First-principles data

interstitial H in amorphous Ga-Zn oxide (Ga:Zn = 5:1) (174-atom sample no. 4) was studied in r2SCAN + transition-state theory (remark: a learned potential made the glass; not checked against measurements), where its D(H⁺)/D(D⁺) at 100 °C equals 2.1, its D(H⁺)/D(D⁺) at 200 °C equals 1.8, its D(H⁺)/D(D⁺) at 300 °C equals 1.7 and its D(H⁺)/D(D⁺) at 400 °C equals 1.5.
hydrogen interstitial defect in a-Ga-Zn-O, Ga/Zn = 2/1 (simulation cell of 168 atoms, sample ID 3) was studied in r2SCAN + transition-state theory (remark: a learned potential made the glass; not checked against measurements), where its D(H⁺)/D(D⁺) at 100 °C equals 1.7, its D(H⁺)/D(D⁺) at 200 °C equals 1.7, its D(H⁺)/D(D⁺) at 300 °C equals 1.7 and its D(H⁺)/D(D⁺) at 400 °C equals 1.6.
hydrogen interstitial defect in amorphous In-Ga-Zn oxide of metal composition In:Ga:Zn = 3:1:1 (simulation cell of 168 atoms, sample ID 4) was studied in r2SCAN + transition-state theory (remark: a learned potential made the glass; not checked against measurements), where its D(H⁺)/D(D⁺) at 100 °C equals 1.1, its D(H⁺)/D(D⁺) at 200 °C equals 1.2, its D(H⁺)/D(D⁺) at 300 °C equals 1.3 and its D(H⁺)/D(D⁺) at 400 °C equals 1.3.
Within r2SCAN + transition-state theory, interstitial hydrogen in amorphous InGaZnO4 quenched at 3 K/ps (simulation cell of 168 atoms, sample ID 7) (remark: a learned potential made the glass; not checked against measurements) is found to have a D(H⁺)/D(D⁺) at 100 °C of 2.6, a D(H⁺)/D(D⁺) at 200 °C of 2.1, a D(H⁺)/D(D⁺) at 300 °C of 1.9 and a D(H⁺)/D(D⁺) at 400 °C of 1.9.
Within r2SCAN + transition-state theory, interstitial H in amorphous In-Zn oxide (In:Zn = 1:1) (162-atom sample no. 5) (remark: a learned potential made the glass; not checked against measurements) is found to have a D(H⁺)/D(D⁺) at 100 °C of 2.0, a D(H⁺)/D(D⁺) at 200 °C of 1.7, a D(H⁺)/D(D⁺) at 300 °C of 1.5 and a D(H⁺)/D(D⁺) at 400 °C of 1.4.
Within r2SCAN + transition-state theory, hydrogen interstitial defect in a-In-Ga-O, In/Ga = 1/1 (simulation cell of 180 atoms, sample ID 3) (remark: a learned potential made the glass; not checked against measurements) is found to have a D(H⁺)/D(D⁺) at 100 °C of 2.8, a D(H⁺)/D(D⁺) at 200 °C of 2.1, a D(H⁺)/D(D⁺) at 300 °C of 1.9 and a D(H⁺)/D(D⁺) at 400 °C of 1.7.
hydrogen interstitial defect in amorphous In-Ga-Zn oxide of metal composition In:Ga:Zn = 5:1:3 (simulation cell of 168 atoms, sample ID 5) was studied in r2SCAN + transition-state theory (remark: a learned potential made the glass; not checked against measurements), where its D(H⁺)/D(D⁺) at 100 °C equals 3.0, its D(H⁺)/D(D⁺) at 200 °C equals 2.2, its D(H⁺)/D(D⁺) at 300 °C equals 1.9 and its D(H⁺)/D(D⁺) at 400 °C equals 1.7.
Within r2SCAN + transition-state theory, hydrogen interstitial defect in amorphous In-Ga-Zn oxide of metal composition In:Ga:Zn = 4:2:3 (simulation cell of 168 atoms, sample ID 1) (remark: a learned potential made the glass; not checked against measurements) is found to have a D(H⁺)/D(D⁺) at 100 °C of 2.6, a D(H⁺)/D(D⁺) at 200 °C of 1.9, a D(H⁺)/D(D⁺) at 300 °C of 1.6 and a D(H⁺)/D(D⁺) at 400 °C of 1.5.
hydrogen interstitial defect in a-In-Ga-O, In/Ga = 3/1 (simulation cell of 180 atoms, sample ID 3) was studied in r2SCAN + transition-state theory (remark: a learned potential made the glass; not checked against measurements), where its D(H⁺)/D(D⁺) at 100 °C equals 2.2, its D(H⁺)/D(D⁺) at 200 °C equals 1.9, its D(H⁺)/D(D⁺) at 300 °C equals 1.7 and its D(H⁺)/D(D⁺) at 400 °C equals 1.5.
Within r2SCAN + transition-state theory, interstitial H in amorphous In-Ga-Zn oxide (In:Ga:Zn = 2:1:2) (161-atom sample no. 5) (remark: a learned potential made the glass; not checked against measurements) is found to have a D(H⁺)/D(D⁺) at 100 °C of 3.0, a D(H⁺)/D(D⁺) at 200 °C of 2.2, a D(H⁺)/D(D⁺) at 300 °C of 1.8 and a D(H⁺)/D(D⁺) at 400 °C of 1.7.
Within r2SCAN + transition-state theory, interstitial H in amorphous In2O3 (180-atom sample no. 6) (remark: a learned potential made the glass; not checked against measurements) is found to have a D(H⁺)/D(D⁺) at 100 °C of 2.7, a D(H⁺)/D(D⁺) at 200 °C of 2.2, a D(H⁺)/D(D⁺) at 300 °C of 1.9 and a D(H⁺)/D(D⁺) at 400 °C of 1.7.
Within r2SCAN + transition-state theory, hydrogen interstitial defect in amorphous In-Ga-Zn oxide of metal composition In:Ga:Zn = 5:1:6 (simulation cell of 162 atoms, sample ID 4) (remark: a learned potential made the glass; not checked against measurements) is found to have a D(H⁺)/D(D⁺) at 100 °C of 2.9, a D(H⁺)/D(D⁺) at 200 °C of 2.2, a D(H⁺)/D(D⁺) at 300 °C of 1.8 and a D(H⁺)/D(D⁺) at 400 °C of 1.7.